crystal	symmetry	system	functional	result
Co2MoNbSi2	No. 31	-	AM05	density of states within about 0.4 eV of the Fermi energy 0.641 states/eV per atom
TiNbWCo9	Amm2	Ir substituting for Co (next to 8 Co, 2 Nb and 2 W), 1 in 18	MS1	density of states within about 0.4 eV of the Fermi energy 0.609 states/eV per atom
Ca3OZn	No. 166	fluorine incorporated on the oxygen sublattice (F_O), 1 in 7	PBEsol	density of states within about 0.4 eV of the Fermi energy 0.632 states/eV per atom
AuNb2Ti5	No. 139	zirconium incorporated on the titanium sublattice (Zr_Ti) (next to 8 Ti), 1 in 20	r²SCAN+SOC	density of states within about 0.4 eV of the Fermi energy 1.398 states/eV per atom
CoFeP2Pd2	No. 115	lithium incorporated on the palladium sublattice (Li_Pd), 1 in 8	HSE06	density of states within about 0.4 eV of the Fermi energy 0.287 states/eV per atom
BCuSe2	No. 12	phosphorus incorporated on the selenium sublattice (P_Se) (3-fold site), 1 in 16	r²SCAN	density of states within about 0.4 eV of the Fermi energy 0.245 states/eV per atom
NiCo3B2	Fmm2	-	mBEEF	density of states within about 0.4 eV of the Fermi energy 0.589 states/eV per atom; DOS spin polarization near EF -40.30 %; max. atomic spin moment ms 1.334 μ_B
niobium diboride	No. 164	-	HSE06	density of states within about 0.4 eV of the Fermi energy 0.289 states/eV per atom
Mo2GaC MAX phase	P63/mmc	Nb substituting for Mo, 1 in 16	rMS-RPBEl	density of states within about 0.4 eV of the Fermi energy 0.568 states/eV per atom
LaCuO3	R-3c	Ge substituting for Cu, 1 in 8	r²SCAN	density of states within about 0.4 eV of the Fermi energy 0.262 states/eV per atom
Ir3Si	I4/mcm	-	rev-vdW-DF2	density of states within about 0.4 eV of the Fermi energy 0.601 states/eV per atom
Cu8In3Sn	No. 156	-	SOGGA	density of states within about 0.4 eV of the Fermi energy 0.271 states/eV per atom